Computed values

Task: estimate the r2SCAN+U result for dibarium ferrite (Ba2Fe2O5) [P4/mmm, tetragonal].
Answer: average electron effective mass 0.80 mₑ

Q: What does r2SCAN meta-GGA give for Zn6AgPtSr2 [C2/m, monoclinic]?
A: The σ_abs/V for a small spherical nanoparticle in water at λ = 400–700 nm is 26 μm²/μm³ and the σ_abs/V for a small spherical nanoparticle in water at λ = 700–1350 nm is 4.0 μm²/μm³.

Q: What does r2SCAN meta-GGA give for Zn4Au3AgLa2 [P-4m2, tetragonal]?
A: The electronic density of states N(EF) with SO coupling is 0.62 per eV per atom.

Q: What does r2SCAN meta-GGA give for GaPdCoMn [F-43m, cubic]?
A: The mean Bader effective charge QB of Mn is 0.72 e, the mean Bader effective charge QB of Co is -0.14 e, the mean Bader effective charge QB of Pd is -0.90 e and the mean Bader effective charge QB of Ga is 0.32 e.

Task: estimate the r2SCAN meta-GGA result for Au3La2Ge [Fmmm, orthorhombic].
Answer: partial DOS of La 5d states at EF per eV and La atom 0.87, partial DOS of La 4f states at EF per eV and La atom 0.11, partial DOS of Au 5d states at EF per eV and Au atom 0.068, partial DOS of Ge 4s states at EF per eV and Ge atom 0.018 and partial DOS of Ge 4p states at EF per eV and Ge atom 0.48

Task: estimate the r2SCAN+rVV10 result for Sn2Mg2AsP3 [C2, monoclinic].
Answer: bandgap pressure coefficient αP 84.4 meV/GPa, calculated volume deformation potential of the band gap aV -5.22 eV, calculated change in the smallest direct energy gap per unit volumetric strain -5.22 eV and bulk modulus B 61.9 GPa

Q: What does r2SCAN meta-GGA give for CuTaTi [P4/nmm, tetragonal]?
A: The shear modulus G is 60.3 GPa, the modulus of elasticity in tension is 161 GPa, the Poisson's ratio σ is 0.33, the crystallographic density Dx is 10.5 g cm⁻³, the bulk modulus B is 158 GPa and the universal elastic anisotropy index is 0.67.

Q: What does r2SCAN meta-GGA give for CoSc2YLa [P4/mmm, tetragonal]?
A: The bulk modulus B is 58 GPa.

Q: What does HSE06 hybrid DFT give for TlRu(SO4)2 [R-3]?
A: The magnitude of the largest Ru magnetic moment within atomic spheres is 0.66 μB.

Task: estimate the r2SCAN meta-GGA result for Au2NbGa [P4/mmm].
Answer: width of the hyperbolic region 0.00 eV and interband ε2 averaged over 800–2500 nm 35

Q: What does r2SCAN meta-GGA give for Co28Ni [I-43m]?
A: The stiffness matrix element C11 is 354 GPa, the stiffness matrix element C12 is 150 GPa and the stiffness matrix element C44 is 53.5 GPa.

Q: What does r2SCAN meta-GGA give for Cu5SrAs2 [Immm, orthorhombic]?
A: The interband ε2 at 3 eV is 11 and the interband ε2 at 5 eV is 7.4.

Q: What does r2SCAN meta-GGA give for Cu9Mn3Dy2P7 [P-6, hexagonal]?
A: The bulk modulus B is 120 GPa.

Q: What does r2SCAN meta-GGA give for Ni5IrZn4 [P4/mmm]?
A: The real permittivity ε′ at 633 nm is -9.5 and the ε2 at 633 nm is 20.

Task: estimate the r2SCAN+rVV10 result for UPb2AgS5 [Cmc2_1, orthorhombic].
Answer: ΔHf -0.92 eV atom⁻¹

Q: What does r2SCAN+rVV10 give for InTeO3F [P2_1/c, monoclinic]?
A: The density of states effective mass of holes is 5.4 mₑ, the NV (300 K) is 3.1e+20 cm⁻³ and the energy separation ΔE to the next valence band is 0.00 eV.

Q: What does r2SCAN meta-GGA give for Rh4LaB [P6/mmm, hexagonal]?
A: The interband ε2 at 0.5 eV is 66, the interband ε2 at 0.75 eV is 49, the interband ε2 at 1 eV is 38, the interband ε2 at 1.25 eV is 34, the interband ε2 at 1.5 eV is 31 and the interband ε2 at 2 eV is 27.

Q: What does r2SCAN meta-GGA give for GaHf4N2 [Cmcm, orthorhombic]?
A: The plasma frequency ωp is 3.50 eV, the r.m.s. Fermi speed is 4.71 ×10⁵ m/s, the ρ·λ is 20.2 ×10⁻¹⁶ Ω m², the minimum plasma energy ħω_p is 2.52 eV, the ħω_p (max) is 4.90 eV and the resistivity–mean free path product along the best axis is 10.7 ×10⁻¹⁶ Ω m².

Task: estimate the r2SCAN+rVV10 result for Li2PaBr6 [P-31c].
Answer: ΔHf -1.72 eV atom⁻¹

Q: What does r2SCAN+rVV10 give for PdNa2Cl5 [Cmcm, orthorhombic]?
A: The interband ε2 at 3 eV is 3.1 and the interband ε2 at 5 eV is 2.1.

Task: estimate the r2SCAN meta-GGA result for Hf5N4 [I4/m, tetragonal].
Answer: unscreened Drude plasma energy 3.90 eV, lowest principal unscreened plasma frequency 2.94 eV, energy of the lowest plasmon mode 19.43 eV, plasmonic FOM (−Re ε/Im ε) at 633 nm 0.03, solar absorptance αs (opaque) 38 % and luminous transmittance of a 10 nm thick film 20 %

Q: What does r2SCAN+rVV10 give for CsMnS3 [P-1]?
A: The net magnetic moment μ is 0.60 μ_B/atom.

Q: What does r2SCAN+rVV10 give for Bi4ZnMgCa2 [I-4m2, tetragonal]?
A: The cell volume per atom is 28.2 Å³/atom.

Task: estimate the r2SCAN meta-GGA result for Mg3Ni2Al [Fd-3m].
Answer: minimum nickel–aluminum bond distance d_min 2.45 angstrom and minimum magnesium–nickel bond distance d_min 2.76 angstrom